Computed values

| formula | symmetry | case | functional | remark | result |
|---|---|---|---|---|---|
| Pb-doped Si (Fd-3m, 3.9×10²⁰ cm⁻³, 0.781 at.% substitutional Pb) | - | regular array of uncharged dopant atoms, r2SCAN-optimized cell of the undoped host, site point group -43m | r2SCAN | not checked against measurements | ⟨d_NN⟩ around Pb 2.567 Å; displacement of the Pb atom from its ideal lattice site 0.00 Å; mean nearest-neighbour distance at the substitution site in the pristine host 2.357 Å |
| amorphous oxide of In and Zn in the atomic ratio 5:1 | - | In atom (bonded to 6 O; 3.83 Å from the defect) at an O vacancy (charge 0; the missing O was bonded to 4 In; nearest metals In at 1.9 Å, In at 1.9 Å, In at 2.3 Å, In at 2.4 Å and In at 3.8 Å) | LAK on r2SCAN geometries | such values missed their lab check, which had only other elements; a learned potential made the glass; it may ionize in a larger cell | nuclear quadrupole interaction constant C_Q(¹¹⁵In) 89 MHz |
| 1 ML Ge/Si(001)-2×1, otherwise clean | - | band of the bend of GeH bonded to Ge and two Si (2 modes per cell) at the reacting site after the step SiH2* → SiH* + H* (bridging neighbouring atoms of two dimers in one row (Ge and Ge)), cell covering 2.4 square nanometres | rev-vdW-DF2 | not checked against measurements; the product may have lower forms | IR intensity per cell from the dynamic dipole normal to the surface 0.0 km/mol |
| amorphous HfO2 surface at a coverage of 6.7 OH per nm² | - | Si atom (bonded to 4 Br, and to 2 O of the surface) of intact adsorbed SiBr4, surface coverage 0.84 nm⁻² | r2SCAN+rVV10 | one small patch, and a learned potential made the glass; at best metastable, as a reacted form is lower | length of the shortest silicon–bromine bond 2.33 Å; distance from Si to its farthest bonded Br neighbor 2.50 Å; shortest Si–O_surf bond distance 1.78 Å; longest Si–O bond length to the surface 1.79 Å; vertical distance above the highest heavy atom of the adsorbate-free surface 0.2 Å |
| clean Co(0001) surface | - | surface Co atom (bonded to 9 Co, and to Br of the adsorbate; level with the adsorbate-free surface's top heavy atom; one of 8 alike) beside reacted SiBr4 (split into BrSi (on Co) and 3 × Br (on Co)), surface coverage 1.19 nm⁻² | r2SCAN ΔSCF on r2SCAN+rVV10 geometries | its lab check passed, but had no case like this; other products may be lower; about the mean of a spin-split line | Co 2p3/2 binding energy shift relative to the substrate peak -0.15 eV; Co 2p3/2 XPS shift due to initial-state effects, measured from the substrate's own peak -0.15 eV; final-state contribution to the Co 2p3/2 core-level shift relative to the substrate peak 0.00 eV |
| SiHI2 adsorbed on Si-terminated Mo3Si(110) precovered with 11.8 Si per nm² | - | 1.35 nm² cell | rev-vdW-DF2 | this method missed its lab check on clean surfaces; an adsorbed state may be short-lived | ΔΔE_ads vs. clean surface (positive = weaker binding) 0.87 eV |
| Ru(acac)3 adsorbed on hydroxylated anatase TiO2(001), with 4.7 terminal OH per nm² | - | coverage 0.39 per nm², intact | r2SCAN+rVV10 | not checked against measurements; the gap nearly closes, so it's sensitive to the cell and method; the real surface's reconstruction is left out | electronic adsorption energy ΔE_ads, exothermic negative -1.40 eV |
| MoSi2 | I4/mmm | free-standing 1.19 nm thick (101) film, 12 atomic layers, both faces Si-terminated and cut 0.99 Å above the next Mo layer, with 7.4 O atoms/nm² adsorbed in an ordered layer on the top face, 300 K, current along [1-1-1] | r2SCAN | not checked against measurements | ballistic Landauer conductance per width 5.39 G₀/nm; G_ballistic/A 0.352 ×10¹⁵ S/m²; (G_bal/A)/(G_bal/A)_bulk 2.61; σ/σ_bulk in the constant relaxation time approximation with τ = τ_bulk 1.01; G_bal/G_bal,clean along the same crystal direction 0.865 |
| Si dangling bond with three Si back-bonds in the presence of added NH2, near the Si2N2O/Si(001) interface | - | 1.0 Å from interface 2 on the Si side | HISS | one site in one model; the site was built around H, so may be tight; a lower structure may be missing; the passivant also bonds to other atoms; its depth differs with its charge; not checked against measurements | binding energy (positive if bound) relative to a free NH2 radical, charge 0 before and after 3.16 eV; E_b (positive = bound) vs. free NH2 radical, E_F = E_VBM of Si 3.07 eV; NH2 binding energy vs. the free radical, positive when bound, E_F at Si mid-gap 3.16 eV; E_bind (gas-phase NH2 radical reference, >0 = bound), E_F = E_CBM of Si 3.01 eV |
| reaction intermediate for cleavage of the Ga–N bond in GaCl2(H2O)-NH2 (GaN cluster model) by H3PO4 in aqueous solution | - | 3 further explicit waters, etchant at 1 mol/L, a path on which the metal first binds the new group; at this point: with the bond whole and a new group other than water on the metal | ωB97M-V/SMD//B3LYP-D4 | - | WBI of the Ga–N bond to the leaving group 0.43 |
| the gas-phase dissociation SeCl(NEt2) → SeCl + NEt2 | - | - | B2GP-PLYP-D3(BJ)//ωB97X-D3(BJ) | not checked against measurements | bond strength (BDE, 0 K) 2.35 eV |
| bare zinc-blende ZnS(110) | - | etch step *ZnBr + HBr(g) → *ZnBr-Br + H (on 1 S), where Br is shared with Zn (HBr splitting its H-Br bond; once the site has reacted with 1 HBr), 1.22 nm² cell | rev-vdW-DF2//r2SCAN+rVV10 | not checked against measurements; a higher saddle may lie on the way; the saddle covers only a later part of the step | activation energy from the initial state 0.44 eV; transition-state energy relative to the separated reactants -0.41 eV |
| reaction Ni(CH2CHCH2)2* + H* → Ni(CH2CHCH2)* + CH3CHCH2* on Al/Ni-terminated NiAl(110) precovered with 10.7 H per nm² | - | 0.94 nm² of surface per periodic cell | rev-vdW-DF2 | this method missed its lab check on clean surfaces' barriers; the layer rearranges into a higher form than its reference, and a lower one may exist; the clean surface was searched harder than the layer | transition-state energy relative to that on the clean surface, both referenced to the gas phase 0.88 eV |
| gas-phase conversion of MoClF5 to MoCl2F4 via protonolysis by HCl with release of HF | - | - | PW6B95-D3(BJ)//ωB97X-D3(BJ) | the same calculation in ωB97M-V missed its lab check on activation energies | ΔH‡ (298 K, singlet path, vs. separated reactants) 85.8 kJ mol⁻¹ |
| amorphous oxide of In and Ga in the atomic ratio 1:2 | - | O atom (bonded to 2 In and 1 Ga at 1.82 to 2.21 Å), pristine, quenched model 8 | HSE06 on r2SCAN geometries | such values missed their lab check; a learned potential made the glass | ¹⁷O quadrupole coupling constant (C_Q) 5.49 MHz |
| amorphous oxide of In and Zn in the atomic ratio 1:1 | - | O atom (bonded to 2 In and 1 Zn; 1.53 Å from the defect) at interstitial H (charge +1; as a hydroxyl; nearest metals In at 2.6 Å, Zn at 2.6 Å, In at 2.6 Å, In at 2.7 Å and In at 3.2 Å) | r2SCAN | such values missed their lab check; a learned potential made the glass | ¹⁷O quadrupole coupling constant (C_Q) 2.86 MHz; EFG asymmetry parameter η 0.10 |